First-principles data

MgAs₂S₄ [#12] by r²SCAN+rVV10 => band-gap shift per unit pressure -71.5 meV/GPa, computed derivative of the band gap with respect to ln V 1.58 eV, computed derivative of the smallest direct gap with respect to ln V 2.07 eV, incompressibility K 22.1 GPa
alpha-CaZn₂(PO₄)₂ by r²SCAN => band-gap shift per unit pressure 48.1 meV/GPa, computed derivative of the band gap with respect to ln V -3.16 eV, computed derivative of the smallest direct gap with respect to ln V -3.60 eV, incompressibility K 65.7 GPa
BaBOF₃ [#14] by r²SCAN => band-gap shift per unit pressure 226 meV/GPa, computed derivative of the band gap with respect to ln V -10.5 eV, computed derivative of the smallest direct gap with respect to ln V -11.7 eV, incompressibility K 46.3 GPa
perovskite LuGaO3 [Pnma] by r²SCAN => band-gap shift per unit pressure 54.3 meV/GPa, computed derivative of the band gap with respect to ln V -11.2 eV, computed derivative of the smallest direct gap with respect to ln V -11.2 eV, incompressibility K 207 GPa
magnesium manganese tin oxide Mg₂MnSnO₆ [#146] by r²SCAN+U => band-gap shift per unit pressure 30.6 meV/GPa, computed derivative of the band gap with respect to ln V -5.77 eV, computed derivative of the smallest direct gap with respect to ln V -5.40 eV, logarithmic volume derivative of the magnetic moment 0.54, incompressibility K 189 GPa
LaGaV2O8 [P-3m1] by r²SCAN => band-gap shift per unit pressure 21.7 meV/GPa, computed derivative of the band gap with respect to ln V -2.47 eV, computed derivative of the smallest direct gap with respect to ln V -2.23 eV, incompressibility K 114 GPa
C22H34Co2N2O20 [P-1] by r²SCAN+rVV10 => band-gap shift per unit pressure -48.9 meV/GPa, computed derivative of the band gap with respect to ln V 1.05 eV, computed derivative of the smallest direct gap with respect to ln V 1.04 eV, logarithmic volume derivative of the magnetic moment -0.03, incompressibility K 21.5 GPa
Tl3OCl [P63/mmc] by r²SCAN+rVV10 => band-gap shift per unit pressure -64.1 meV/GPa, computed derivative of the band gap with respect to ln V 1.97 eV, computed derivative of the smallest direct gap with respect to ln V 1.97 eV, incompressibility K 30.8 GPa
calcium hafnium zirconium oxide Ca₂HfZrO₆ [#14] by r²SCAN => band-gap shift per unit pressure 12.2 meV/GPa, computed derivative of the band gap with respect to ln V -2.03 eV, computed derivative of the smallest direct gap with respect to ln V -2.03 eV, incompressibility K 166 GPa
KLiSi₂O₅ [#4] by r²SCAN => band-gap shift per unit pressure 107 meV/GPa, computed derivative of the band gap with respect to ln V -4.74 eV, computed derivative of the smallest direct gap with respect to ln V -4.95 eV, incompressibility K 44.1 GPa
K₂TeO₂F₄ [#87] by r²SCAN => band-gap shift per unit pressure 41.6 meV/GPa, computed derivative of the band gap with respect to ln V -0.75 eV, computed derivative of the smallest direct gap with respect to ln V -0.56 eV, incompressibility K 18.0 GPa
strontium bismuth cobalt oxide Sr₂BiCoO₆ [#87] by r²SCAN+U => band-gap shift per unit pressure -3.0 meV/GPa, computed derivative of the band gap with respect to ln V 0.39 eV, computed derivative of the smallest direct gap with respect to ln V 0.39 eV, logarithmic volume derivative of the magnetic moment 0.06, incompressibility K 132 GPa
yttrium tin sulfide Y₂SnS₄ [#12] by r²SCAN+rVV10 => band-gap shift per unit pressure -85.9 meV/GPa, computed derivative of the band gap with respect to ln V 4.39 eV, computed derivative of the smallest direct gap with respect to ln V 4.68 eV, incompressibility K 51.1 GPa
BaAs2P [C2/m] by r²SCAN+rVV10 => band-gap shift per unit pressure -41.0 meV/GPa, computed derivative of the band gap with respect to ln V 1.80 eV, computed derivative of the smallest direct gap with respect to ln V 2.35 eV, incompressibility K 43.9 GPa
calcium tin oxide Ca₃Sn₂O₇ [#36] by r²SCAN => band-gap shift per unit pressure 59.5 meV/GPa, computed derivative of the band gap with respect to ln V -8.74 eV, computed derivative of the smallest direct gap with respect to ln V -8.56 eV, incompressibility K 147 GPa
mercury cadmium sulfide HgCd₂S₃ [#36] by r²SCAN+rVV10 => band-gap shift per unit pressure 31.8 meV/GPa, computed derivative of the band gap with respect to ln V -1.99 eV, computed derivative of the smallest direct gap with respect to ln V -1.99 eV, incompressibility K 62.5 GPa
Na3Mg2RuO6 [C2/m] by r²SCAN => band-gap shift per unit pressure -4.9 meV/GPa, computed derivative of the band gap with respect to ln V 0.55 eV, computed derivative of the smallest direct gap with respect to ln V 0.48 eV, logarithmic volume derivative of the magnetic moment 0.05, incompressibility K 111 GPa
SrAlB3O7 [Cmme] by r²SCAN => band-gap shift per unit pressure 13.0 meV/GPa, computed derivative of the band gap with respect to ln V -2.55 eV, computed derivative of the smallest direct gap with respect to ln V -2.55 eV, incompressibility K 197 GPa
scandium vanadium oxide Sc₂V₄O₉ [#13] by r²SCAN+U => band-gap shift per unit pressure -8.8 meV/GPa, computed derivative of the band gap with respect to ln V 1.83 eV, computed derivative of the smallest direct gap with respect to ln V 1.83 eV, logarithmic volume derivative of the magnetic moment 0.24, incompressibility K 207 GPa
magnesium titanium oxide MgTi₂O₅ [#4] by r²SCAN => band-gap shift per unit pressure 9.8 meV/GPa, computed derivative of the band gap with respect to ln V -1.68 eV, computed derivative of the smallest direct gap with respect to ln V -1.94 eV, incompressibility K 172 GPa; vs observed: MgTi2O5 (karrooite, pseudobrookite type, Cmcm): bulk modulus = 165 GPa (ordered cations, isothermal, K' fixed at 4, high-pressure X-ray diffraction)
HoCoO3 [Pnma] by r²SCAN+U (remark: 4f levels left out) => band-gap shift per unit pressure 5.1 meV/GPa, computed derivative of the band gap with respect to ln V -1.14 eV, computed derivative of the smallest direct gap with respect to ln V -0.72 eV, incompressibility K 227 GPa
H-LaBO₃ by r²SCAN => band-gap shift per unit pressure 44.3 meV/GPa, computed derivative of the band gap with respect to ln V -4.38 eV, computed derivative of the smallest direct gap with respect to ln V -5.07 eV, incompressibility K 99.0 GPa
BaIr₄In₂Sn₄ intermetallic [#121] by r²SCAN => band-gap shift per unit pressure -0.4 meV/GPa, computed derivative of the band gap with respect to ln V 0.04 eV, computed derivative of the smallest direct gap with respect to ln V -0.36 eV, incompressibility K 121 GPa
C₁₂H₈CdN₁₀S₂ [#41] by r²SCAN+rVV10 => band-gap shift per unit pressure -180 meV/GPa, computed derivative of the band gap with respect to ln V 2.50 eV, computed derivative of the smallest direct gap with respect to ln V 2.08 eV, incompressibility K 13.9 GPa
magnesium hafnium sulfide Mg₂HfS₄ [#91] by r²SCAN => band-gap shift per unit pressure -18.1 meV/GPa, computed derivative of the band gap with respect to ln V 1.31 eV, computed derivative of the smallest direct gap with respect to ln V 1.31 eV, incompressibility K 72.6 GPa
BaCu₂GeSe₄ [#152] by r²SCAN+rVV10 => band-gap shift per unit pressure 74.3 meV/GPa, computed derivative of the band gap with respect to ln V -3.98 eV, computed derivative of the smallest direct gap with respect to ln V -3.90 eV, incompressibility K 53.5 GPa
barium terbium silver sulfide BaTbAgS₃ [#12] by r²SCAN+rVV10 (remark: 4f levels left out) => band-gap shift per unit pressure -48.4 meV/GPa, computed derivative of the band gap with respect to ln V 3.11 eV, computed derivative of the smallest direct gap with respect to ln V 3.01 eV, incompressibility K 64.2 GPa
rubidium copper chloride RbCuCl₃ [#15] by r²SCAN+rVV10 => band-gap shift per unit pressure -107 meV/GPa, computed derivative of the band gap with respect to ln V 2.05 eV, computed derivative of the smallest direct gap with respect to ln V 1.90 eV, logarithmic volume derivative of the magnetic moment 0.19, incompressibility K 19.2 GPa
NiSn(SO4)2 [C2/m] by r²SCAN+U => band-gap shift per unit pressure -0.3 meV/GPa, computed derivative of the band gap with respect to ln V 0.02 eV, computed derivative of the smallest direct gap with respect to ln V 0.05 eV, logarithmic volume derivative of the magnetic moment 0.00, incompressibility K 56.3 GPa
BaSi(AsO₄)₂ [#12] by r²SCAN => band-gap shift per unit pressure 41.4 meV/GPa, computed derivative of the band gap with respect to ln V -2.72 eV, computed derivative of the smallest direct gap with respect to ln V -1.05 eV, incompressibility K 65.8 GPa
calcium zinc oxide CaZn₃O₄ [#8] by r²SCAN => band-gap shift per unit pressure 16.6 meV/GPa, computed derivative of the band gap with respect to ln V -2.04 eV, computed derivative of the smallest direct gap with respect to ln V -2.04 eV, incompressibility K 123 GPa
C₁₁H₁₃NO [#4] by r²SCAN+rVV10 => band-gap shift per unit pressure -113 meV/GPa, computed derivative of the band gap with respect to ln V 1.13 eV, incompressibility K 10.0 GPa